First-principles data

DFT (r2SCAN) gives the Al adatom on Al/Y-terminated D019 Al3Y(10-10) (ideal bulk truncation, energetically most favorable termination) (remark: not checked against measurements) a Vineyard hopping prefactor ν across [001] of 21 THz and a modulus of the imaginary normal-mode frequency at the saddle-point configuration, across [001] of 2.5 THz. DFT (r2SCAN) gives Pd vacancy in Pd2Si (P-62m) (remark: not checked against measurements; the vibrations may not be converged with the k-points; the crystal distorts easily, so it may depend on the cell; may be far off, as the crystal is nearly unstable) a Vineyard prefactor of the jump rate, c-axis hop of 2.1 THz.